crystal & symmetry & system & functional & remark & result \\
\hline
clean (110) surface of NiAl & - & Cl atom (bonded to W, and to Al of the surface; one of 4 alike) of intact adsorbed WCl5, coverage 1.08 per nm² & r2SCAN ΔSCF on r2SCAN+rVV10 geometries & not checked against measurements; may include a change of magnetic state & core-level Cl 2p3/2 binding-energy shift (relative to Cl bonded to H in gaseous HCl, after adding the adsorbate-free surface's work function) -3.89 eV; final-state (screening) part of the Cl 2p3/2 shift (relative to Cl bonded to H in gaseous HCl, after adding the adsorbate-free surface's work function) -4.05 eV \\
dried a-SiO2 with strained, exposed Si sites and 1.4 free OH/nm² & - & inhibitor layer of aniline (bound by aniline → C6H6N* + H*, opening a bond of the surface), 1.45 nm² cell & optB88-vdW//r2SCAN+rVV10 & r2SCAN+rVV10 missed its lab check on layers' densities and losses; one more molecule would fit; one patch of a glass that a learned potential made; sensitive to the site; the slab has a lower form & saturation coverage (until sites run out or further molecules gain over 1.2 eV less than the first) 1.4 molecules per nm² \\
(Y,Ti):ZrO2, tetragonal P42/nmc, 6.25% Y plus 3.12% Ti cation-site substitution with compensating vacancies on 1.56% of O sites & - & stress-free, one quasi-random Zr29Y2TiO63 cell & r2SCAN+rVV10 & - & volume per cation site 33.61 Å³ \\
SnO2(110) (rutile, fluorinated, F coverage 9.3 nm⁻²) & - & reaction SnCl2* + F* + SiCl4(g) → SnCl3* + SiFCl3(g) at a top Sn atom (originally bonded to 5 O and 1 F), 1.29 nm² cell & RPBE//r2SCAN+rVV10 & not checked against measurements; a state may be metastable; sensitive to the slab's thickness & reaction energy of the ligand's uptake -1.18 eV \\
an isolated pair of neutral As and Zr atoms & - & lowest electronic state found, spin-unrestricted & scalar-relativistic r2SCAN & - & expectation value of S² (2.2 Å apart) 0.76 \\
N on O's site in amorphous In-Ga-Zn oxide (In:Ga:Zn = 2:1:2) & - & at an O site originally bonded to Ga at 1.90 Å, Zn at 2.05 Å, Zn at 2.05 Å, Zn at 2.05 Å & DFT (r2SCAN) & a learned potential made the glass; not checked against measurements, and a related check on crystals missed; one site in one model & transition level above valence band (+1/-1) 1.21 eV \\
hydrogen-covered silicon (001)-2×1 surface containing rebonded SB steps & - & reaction SiCl2(g) + H* → SiHCl2* (insertion in a surface bond) at a surface Si atom that is rebonded to a step, 4.73 nm² cell & transition-state theory on ωB97M-V//r2SCAN+rVV10 & not checked against measurements & log10 of the rate of crossing the barrier in s⁻¹ (from the gas at 1 Torr, per free site, 400 °C) -1.3; log10 of the rate of crossing the barrier in s⁻¹ (from the gas at 1 Torr, per free site, 600 °C) -0.6; log10 of the rate of crossing the barrier in s⁻¹ (from the gas at 1 Torr, per free site, 800 °C) -0.1; log10 of the rate of crossing the barrier in s⁻¹ (from the gas at 1 Torr, per free site, 1000 °C) 0.2; log10 of the rate constant of crossing the barrier in s⁻¹ (from the adsorbed state, 400 °C) 5.3; log10 of the rate constant of crossing the barrier in s⁻¹ (from the adsorbed state, 600 °C) 6.8 \\
a-HfO2 (6.7 OH/nm²) & - & C atom (bonded to 3 H and N; one of 8 alike) of intact adsorbed Sn(NMe2)4, coverage 0.84 per nm² & r2SCAN+rVV10 & one small patch, and a learned potential made the glass; at best metastable, as a reacted form is lower; a bond of the surface opens & shortest bond length C-H 1.09 Å; longest bond length C-H 1.10 Å; bond length C-N 1.44 Å; height above the adsorbate-free surface's top heavy atom 4.0 Å \\
Ga vacancy with added H near the interface of amorphous SiO2 on amorphous InGaZnO4 (model 2) & - & 2.4 Å into the amorphous InGaZnO4 from interface 1 & DFT (r2SCAN) & one site in one model; a metastable level in HSE06; the glass itself may hold the carrier; the defect moves or rebonds away from this site; includes a wider rearrangement of the stack; the same calculation in HSE06 missed its lab check & transition level above valence band of amorphous InGaZnO4 (+2/+1) 0.78 eV; transition level above valence band of amorphous InGaZnO4 (+1/0) 0.45 eV \\
monoclinic O2Zr & P21/c & vacancy–tantalum defect pair (V(Zr)–Ta(Zr)), in the lowest form on its migration path & DFT (r2SCAN) & a rival form or path lies close; not checked against measurements & lowest principal value of the elastic dipole (positive if it expands the crystal) (charge -3, Fermi level at the valence band top) -2.5 eV; middle principal value of the elastic dipole (positive if it expands the crystal) (charge -3, Fermi level at the valence band top) -0.8 eV; highest principal value of the elastic dipole (positive if it expands the crystal) (charge -3, Fermi level at the valence band top) 12.1 eV \\
the aqueous cleavage of the Ge-H bond of GeF3-H by HF2⁻ & - & 3 further explicit waters, etchant at 1 mol/L, associative path & ωB97M-V/SMD//B3LYP-D4 & this method missed its lab check & Gibbs energy of the reactant complex relative to the separated reactants (25 °C) 32.7 kJ/mol; Gibbs energy of the first intermediate relative to the separated reactants (adduct, 25 °C) -21.9 kJ/mol; Gibbs energy of the second transition state relative to the separated reactants (Ge-F forms and H transfer, 25 °C) -10.3 kJ/mol; Gibbs energy of the second intermediate relative to the separated reactants (adduct, 25 °C) -19.9 kJ/mol; Gibbs energy of the third transition state relative to the separated reactants (Ge-H breaks and H transfer, 25 °C) 35.1 kJ/mol; Gibbs energy of the product complex relative to the separated reactants (25 °C) -78.6 kJ/mol \\
cleavage of the Si–Sn bond by aqueous OH⁻ in the SiH2(OH)-SnH3 cluster model of SiGeSn & - & 3 further explicit waters, etchant at 1 mol/L, associative path & ωB97M-V/SMD//B3LYP-D4 & this method missed its lab check & electronic energy of the reactant complex relative to the separated reactants -76.7 kJ/mol; electronic energy of the first transition state relative to the separated reactants (Si-O forms and H transfer) -33.1 kJ/mol; electronic energy of the first intermediate relative to the separated reactants (adduct) -63.9 kJ/mol; electronic energy of the second transition state relative to the separated reactants (Si-Sn breaks) -57.4 kJ/mol; electronic energy of the second intermediate relative to the separated reactants (with the bond broken and a new group on the center) -137.1 kJ/mol; electronic energy of the third transition state relative to the separated reactants (H transfer) -81.0 kJ/mol \\
zincblende AsB & - & arsenic antisite on the boron site, in its lowest form at each charge & hybrid DFT (HSE06) & not checked against measurements & relaxation volume (charge 0) 17.8 Å³; slope of the formation energy with tensile biaxial strain in the (001) plane (charge 0) -246 meV/%; slope of the formation energy with tensile strain under uniaxial stress along [110] (charge 0) -121 meV/% \\
ring-closed C(C(CH2)(CH3))CH(O)CHC(CH2)CHCH adsorbed on ruthenium (0001) & - & - & optB88-vdW//rev-vdW-DF2 & the same calculation in rev-vdW-DF2 missed its lab check & formation energy (against CH4(g), H2O(g) and H2(g)) 7.25 eV \\
GeO2/Ge(001) interface with a nearby oxygen vacancy & - & 0.6 Å into the amorphous GeO2 from interface 1, total charge +1, reaction: among the atoms of Ge-H-Ge, a step that breaks Ge-H and forms Ge-Ge and O-H & hybrid DFT (HSE06) & one path at one site in one model; a more direct path may be much lower; an end point may not be fully relaxed; may include a change elsewhere in the stack; more than one step, with one saddle converged; the path dips below its end; the products have a lower arrangement; not checked against measurements & reverse barrier 1.10 eV \\
polar orthorhombic HfO2 with Ti substituting for 12.5% of the cations & - & (111) film at +2% biaxial strain, one quasi-random Hf28Ti4O64 cell & DFT (LDA) & not checked against measurements & mean static permittivity (at fixed strain) 30.0; static permittivity normal to the film (at fixed strain) 26.0; mean optical permittivity 5.45; static permittivity along the long axis a (at fixed strain) 24.1; static permittivity along b (at fixed strain) 33.3; static permittivity along the polar axis c (at fixed strain) 32.7 \\
decomposition of surface-bound CH3C(CH3)OH to surface-bound CH3C(CH2)OH and hydrogen adatom on Rh(111) & - & - & harmonic transition-state theory on rev-vdW-DF2 & this method missed its lab check on barriers & log10 of the forward rate constant in s⁻¹ (200 °C) 8.6; log10 of the forward rate constant in s⁻¹ (300 °C) 9.3; log10 of the forward rate constant in s⁻¹ (400 °C) 9.9; log10 of the backward rate constant in s⁻¹ (300 °C, per site at unit coverages) 6.4 \\
H interstitial in amorphous In2O3 & - & - & hybrid DFT (HSE06) & a learned potential made the glass; not checked against measurements & standard deviation over sites of the lowest single-hop barrier (charge +1, the proton moves to another O) 0.20 eV \\
low-density non-crystalline InGaZnO4 (mass density 5.53 g/cm³) & - & In atom (with a share of the trapped electrons; neighbours O at 2.14, 2.21, 2.22 and 2.56 Å; nearest metal Ga at 2.65 Å; 1.84 Å from the defect) at an O vacancy (charge 0; the missing O was bonded to 2 In and 1 Ga; nearest metals Ga at 1.8 Å, In at 1.8 Å, In at 2.7 Å, Ga at 2.9 Å and Zn at 3.3 Å) & r2SCAN ΔSCF & not checked against measurements; a learned potential made the glass & core-level In 3d binding-energy shift (relative to its element's mean in the defect-free film) -0.54 eV \\
monolayer PtSe2 on a polar monolayer of α-In2Se3-type Ga2S3 & - & 1×1 on 1×1 cells, the polar layer strained to fit, the polar layer's dipole away from PtSe2, which lies on its sixfold side & HSE06-D3(BJ) on r2SCAN+rVV10 geometries & not checked against measurements & electrostatic potential step (vacuum above minus below) -1.633 V \\
gaseous MoO2Cl(OiPr)⁺ & - & doublet, cation of: chloro(isopropoxo)dioxomolybdenum & ωB97X-D3(BJ) & the ion is at best metastable & Hirshfeld charge on the Mo atom 1.01 e; Hirshfeld charge on each lone O on the central Mo -0.25 e; Hirshfeld charge on the Cl atom -0.06 e; Hirshfeld charge on the isopropoxo ligand 0.55 e; Hirshfeld spin population on the Mo atom -0.02; Hirshfeld spin population on each lone O on the central Mo 0.03 \\
bare molybdenum(110) & - & (ethylcyclopentadienyl)(pyrrolyl)ruthenium adsorbed, 1.12 nm² cell & r2SCAN+rVV10 & the adsorbed molecule has a nearly broken bond & shortest distance from the molecule's Ru to the surface's Mo 2.33 Å; shortest distance from the molecule's N to the surface's Mo 2.16 Å; shortest distance from the molecule's C to the surface's Mo 2.31 Å; elongation of the molecule's most stretched Ru-C bond on adsorption 67 %; net Bader charge of the adsorbed molecule -1.72 e \\
freestanding (101)-oriented Hf0.5Zr0.5O2 thin film 8 cation layers thick, cut from the ferroelectric orthorhombic Pca2_1 phase & - & polar axis c, Hf and Zr in alternate planes, 1×2 cell, with 1 × (F⁻ added on the positive face and O replaced by F on the negative face) per 74 Å² cell & LDA on r2SCAN+rVV10 geometries & not checked against measurements; includes the effect of the field from its faces' net charge & excess energy per surface area (mean of both faces, relative to the crystal and free HF and H2O at 0 K) 1.551 J/m²; energy relative to the bulk monoclinic (P21/c) phase and free HF and H2O at 0 K 488.8 meV per cation; energy change from the bare film (per pair of charges put on the faces, taking up HF and giving off H2O, negative if favorable) -4.634 eV \\
gas-phase dissociation SnCl2(NEt2)⁺ (in loosely held pieces) → SnCl2⁺ + NEt2 & - & - & ωB97M-V//ωB97X-D3(BJ) & not checked against measurements & dissociation energy at 0 K 4.99 eV \\